Computed values

At the harmonic transition-state theory on RPBE//rev-vdW-DF2 level, BH2Cl(ads) → BH2(ads) + Cl(ads) on the Ru(0001) surface shows a log₁₀ of the forward rate constant kf (s⁻¹) at 200 °C of 9.3, a log₁₀ of the forward rate constant kf (s⁻¹) at 300 °C of 10.0, a log₁₀ of the forward rate constant kf (s⁻¹) at 400 °C of 10.4, a lg(k_rev/s⁻¹) at 300 °C, site-normalised, unit coverages of 7.1 and a log10 of the reaction probability per incident gas molecule at 300 °C of 0.0. At the harmonic transition-state theory on rev-vdW-DF2 level, the Langmuir–Hinshelwood step MoOCl4* + Zn* → MoOCl3* + ZnCl* on the (110) surface of Mo precovered with 14.3 Zn per nm² (supercell area of 1.12 nm²) (remark: this method missed its lab check on clean surfaces' barriers; the barrier may be too low, as DFT didn't follow the whole path; DFT didn't follow the whole path; may be too fast, as any rise to the separated fragments isn't counted) shows a lg(kf/s⁻¹) at 200 °C, site-normalised, unit coverages of 11.2, a lg(kf/s⁻¹) at 300 °C, site-normalised, unit coverages of 11.5 and a lg(kf/s⁻¹) at 400 °C, site-normalised, unit coverages of 11.7. According to harmonic transition-state theory on rev-vdW-DF2, formation of cyclo[C(CH3)CH2CH2CH2CH]* and H* from cyclo[C(CH3)CH2CH2CH2CH2]* on the Ir(211) facet (remark: this method missed its lab check on barriers) has a log₁₀ of the forward rate constant kf (s⁻¹) at 200 °C of 13.0, a log₁₀ of the forward rate constant kf (s⁻¹) at 300 °C of 13.1, a log₁₀ of the forward rate constant kf (s⁻¹) at 400 °C of 13.1 and a lg(k_rev/s⁻¹) at 300 °C, site-normalised, unit coverages of 3.6. According to harmonic transition-state theory on rev-vdW-DF2, the reaction Rh(acac)(CO)2* → Rh(acac)(CO)* + CO* on Rh(111) precovered with 3.8 NH per nm² (1.57 nm² cell, acac: acetylacetonate) (remark: this method missed its lab check on clean surfaces' barriers; may be too fast, as any rise to the separated fragments isn't counted) has a log₁₀ of the forward rate constant kf (s⁻¹) at 200 °C of 9.0, a log₁₀ of the forward rate constant kf (s⁻¹) at 300 °C of 9.8, a log₁₀ of the forward rate constant kf (s⁻¹) at 400 °C of 10.3 and a base-10 logarithm of the reaction probability per incident gas molecule at 300 °C, if not blocked by the layer of 0.0.